First-principles data

r2SCAN gives an O atom (bonded to 4 Zn; 3.22 Å from the defect) at an O vacancy (charge +2; the missing O was bonded to 1 In and 3 Zn; nearest metals Zn at 2.5 Å, In at 2.8 Å, Zn at 2.9 Å, Zn at 3.0 Å and Zn at 3.1 Å) in amorphous InZnO_x (In/Zn = 1/2) (remark: such values missed their lab check; a learned potential made the glass) a quadrupole coupling C_Q of ¹⁷O of 2.00 MHz and a field-gradient asymmetry η of 0.51. r2SCAN+rVV10 gives w-Al0.75Sc0.25N with 6.25% Zr and 2.08% compensating vacancies on the cation sublattice ((0001)-oriented film at -1% epitaxial strain, biaxial, one Al32Sc12Zr3N48 special quasirandom structure, uniform switching through the hexagonal layered (h-BN-type) phase) a mean travel of the anions relative to the cations of 1.028 Å and an effective charge of an anion over its travel of -2.99 e. PBEsol gives random substitution of iridium by platinum in cubic Ir (space group Fm-3m) (N_defects/N_sites = 5.8/100) a shortest distance from Pt to the nearest Pt of 2.73 Å, a shortest distance from Pt to the nearest Ir of 2.70 Å and a shortest distance from Ir to the nearest Ir of 2.66 Å. HSE06 gives a N–N defect pair (NO–NO) in monoclinic HfO2 (space group P21/c) (first O site 3-coordinate by Hf, mean 2.08 Å, second O site 3-coordinate by Hf, mean 2.08 Å, spin-only moments 1 μB (charge +1) and 0 μB (charge 0)) (remark: it has rearranged away from the named sites; one charge is never the lowest (negative U); such barriers missed their lab check, and real ones can be far lower) a classical capture barrier from the configuration-coordinate curves (electron capture at charge +1) of 1.17 eV and a Marcus capture barrier (electron capture at charge +1) of 0.34 eV. r2SCAN+rVV10 predicts that the band of the Si-O stretch of OH bonded to Si (mixed with the motion of the slab's own bonds; bend of OH bonded to Si; the higher in wavenumber of 2 such; 5 modes per cell) at the reacting site after the step O-H* + HfCp2Cl2 → O-Hf(C5H5)2Cl* + HCl on α-cristobalite SiO2(101) with 4.9 single silanols per nm² (1.6 nm² cell) (remark: the product may have lower forms) has a mean length of the stretching bonds of 1.621 Å, a Cartesian force constant between the bond's two atoms (along the bond) of 27.6 eV/Å² and a share of the named motion in the band of 58 %. PBEsol on HSE06 geometries predicts that a S–Li defect pair (SO–LiGa) in beta-Ga2O3 (space group C2/m) (charge -1, spin 1/2, on the Ga site with 4 O at a mean 1.84 Å and the O site with 3 Ga at a mean 1.91 Å, about Cs symmetry, nucleus: Ga with 4 O at 1.79 to 1.88 Å, 3.36 Å from the atom with the most spin, mean of 2 alike) (remark: this charge is never the stable one) has a quadrupole coupling eQVzz/h of ⁶⁹Ga of 22.0 MHz and a net spin on the atom (in its Voronoi cell) of -0.001 electrons. ωB97M-V//r2SCAN+rVV10 predicts that the reaction Ti* + 4 F* + 3 SiI4(g) → Ti vacancy + TiFI3(g) + 3 SiFI3(g) at a top Ti atom (originally bonded to 4 O and 2 F) on fluorinated anatase TiO2(101), with 10.3 F per nm² (lateral cell area of 1.16 nm²) (remark: r2SCAN+rVV10 missed its lab check on which materials etch) has an overall reaction energy per atom removed of 3.00 eV. ωB97X-D3(BJ) gives the gas-phase protolysis Pt(MeCp)(CH3)2Cl + HCl → Pt(MeCp)(CH3)Cl2 + CH4 a reaction entropy at 298 K and 1 bar of -8.9 J/(mol K) and a zero-point contribution to the reaction enthalpy of 6.5 kJ/mol. r2SCAN predicts that an O atom (bonded to 1 In and 3 Zn; 3.15 Å from the defect) at an O vacancy (charge 0; the missing O was bonded to 2 In and 2 Zn; nearest metals Zn at 1.5 Å, In at 1.9 Å, In at 2.0 Å, Zn at 2.9 Å and Zn at 3.5 Å) in amorphous 5:1:3 indium-gallium-zinc oxide (remark: not checked against measurements; a learned potential made the glass; the structure isn't a minimum in HSE06; with the core hole its sign may differ) has an initial-state O 1s binding-energy shift (relative to its element's mean in the defect-free film) of -0.04 eV and an initial-state O 1s binding-energy shift (relative to the same atom without the defect) of -0.01 eV. r2SCAN gives a vacancy–C defect pair (VSi–CSi) in 4H-SiC (hk configuration on the Si sublattice, M = 2 μB (q = 0) and 3 μB (q = -1), metastable geometry in the 0 charge state) (remark: may be a broken-symmetry spin state; the spin is unsure; this method missed its lab check) a transition level above valence band (0/-1) of 0.91 eV and a transition level below conduction band (0/-1) of 1.70 eV. DD-PBE0 on HSE06 geometries predicts that a H–Ta defect pair (H(i)–Ta(Hf)) in ordered Hf0.5Zr0.5O2 (space group Pc) (polar orthorhombic phase, Hf and Zr in alternate (001) planes, charge +1, spin 1/2, about C1 symmetry, nucleus: Zr with 7 O at 2.04 to 2.25 Å, 3.46 Å from the atom with the most spin) (remark: hardly checked against measurements for such a metal; this charge is never the stable one; the isotropic part is numerically unsure by about 3 MHz; the isotropic part lacks core polarization) has an isotropic ⁹¹Zr hyperfine coupling a of -11.5 MHz. RPBE gives a single Ni adatom at a B step (with a triangular microfacet) of Zr(0001) (remark: the same calculation in r2SCAN+rVV10 missed its lab check on metal adatoms; the adatom is metastable, as it's lower once it enters or rearranges the surface; the program warned about an electronic state; the slab's magnetism may be an artefact) an adsorption energy at the step's foot, from the free atom (negative if bound) of -4.739 eV. r2SCAN gives a N self-interstitial (N(i)) in cubic BN (space group F-43m) (net magnetization 1 μB (q = 0), 0 μB (q = -1)) (remark: such energies were too low in their lab check) a vertical emission energy if radiative (electron capture at charge 0) of 1.51 eV, a vertical photoionization energy (electron release from charge -1) of 2.85 eV, a vertical emission energy if radiative (hole capture at charge -1) of 2.15 eV and a vertical photoionization energy (hole release from charge 0) of 3.48 eV. transition-state theory on PBEsol with r2SCAN+rVV10's prefactor gives a lone In adatom at a step of Pt(100) whose edge runs along a close-packed row (remark: the same calculation in r2SCAN+rVV10 missed its lab check on barriers) a rate per path of descending the step by a hop (25 °C) of 3.5 s⁻¹, a rate per path of descending the step by a hop (100 °C) of 910 s⁻¹, a rate per path of descending the step by a hop (250 °C) of 510000 s⁻¹ and a rate per path of descending the step by a hop (400 °C) of 1.7e+07 s⁻¹. rev-vdW-DF2 predicts that an ordered monolayer of the amine C18H39N (R-NH2 → RNH2*, R = octadecyl) on clean Rh(111) single-crystal surface (remark: not checked against measurements; a small difference, which magnifies errors) has a reaction energy per added molecule (on going from 4.02 to 4.60 per nm², negative if favourable) of -1.6 eV and a reaction energy per added molecule (on going from 4.60 to 5.36 per nm², negative if favourable) of -1.5 eV. ωB97X-D3(BJ) predicts that the homogeneous gas reaction in which WHF5 and SiH4 swap ligands to yield WH2F4 and SiH3F has a reaction entropy at 298 K and 1 bar of 4.6 J/(mol K) and a zero-point contribution to the reaction enthalpy of 5.8 kJ/mol.